Computed values

[revPBE] Rh2Al5 (space group P63/mmc), neutral Al vacancy (next to 8 Al and 4 Rh), 28-atom cell: density of states N(E) averaged over approximately EF ± 0.4 eV = 0.309 states/eV per atom